First-principles data

formula & space group & case & method & remark & result & observed \\
\hline
Mg$_{3}$HgS$_{3}$Se & Pm & neutral Hg vacancy, 32 atoms per supercell, pure elements as reference & PBEsol & - & formation energy 2.24 eV & - \\
Al$_{3}$P$_{2}$As & Imm2 & (100) surface plane, 5.8 Å thick film & LDA & - & computed band gap 0.30 eV & - \\
Ta$_{6}$Mo & C2/m & (001) surface plane, 21.7 Å thick film & RPBE & - & work function 3.15 eV & - \\
Al$_{4}$Ga$_{2}$PAs$_{2}$Sb$_{3}$ & Pm & - & HSE06 & - & computed band gap 1.19 eV & - \\
L12 PdAu$_{3}$ & Pm-3m & - & r2SCAN+rVV10 & - & energy of mixing from Au and Pd in the Fm-3m structure -87.27 meV/atom & - \\
Nb3SnSe8 & - & sheet & PBEsol & - & density of states within about 0.4 eV of the Fermi level 0.486 states/eV per atom & - \\
ordered Si$_{0.5}$Ge$_{0.5}$ & Pmma & (100) surface plane, 9.9 Å film with H-terminated surfaces & HSE03 & - & computed band gap 1.58 eV & Si0.5Ge0.5 (alloy, amorphous): optical gap 1.43 eV (film, hydrogenated a-Si,Ge:H, about 50 at.% Ge, magnetron sputtered, Tauc plot) \\
Ga$_{3}$NAs$_{2}$ & Imm2 & - & r2SCAN & - & density of states within about 0.2 eV of the Fermi level 0.019 states/eV per atom & - \\
Mg$_{2}$CdZnO$_{4}$ & Cm & Ga incorporated on the Cd sublattice (site 2 of 2), 1/4 substitution & AM05 & doubtful: it includes the strain energy of another functional's geometry & substitution energy -0.72 eV & - \\
Cu2InAlO4 & R-3m & (11-20) surface, 4.6 Å film & r2SCAN & - & electron affinity 3.98 eV & - \\
Al$_{2}$GaP$_{3}$ & P3m1 & Sn incorporated on the Al sublattice (site 2 of 2), 1/8 substitution & SevenNet-0 (machine-learned potential) & - & substitution energy 1.24 eV & - \\
HfSnO$_{4}$ & P2$_{1}$/m & (010) surface plane, 3.5 Å thick film & PBEsol & - & ionization potential 7.78 eV & - \\